Computed values

compound	space group	functional	formation energy per atom [eV per atom]
Hf3V8Mo	R3m	r2SCAN	0.02
Y2Sc5	C2/m	r2SCAN	0.09
SrPd2Ge2	I4/mmm	r2SCAN	-0.73
TiFeP	P2_1/m	r2SCAN	-0.98
Tl4SeI2	Pbam	r2SCAN+rVV10	-0.55
Y6BiP2S3	C2/m	r2SCAN	-1.93
CuNiF5	P-1	r2SCAN+U	-1.81
Ba2B2O5	P21/c	r2SCAN	-2.97
Y5Co2Al	I4/mcm	r2SCAN	-0.15
BaRhSb	P2_13	r2SCAN+rVV10	-0.89
CoNi5Rh2	Pbam	r2SCAN	0.00
La3BiTe2	Cmmm	r2SCAN+rVV10	-1.68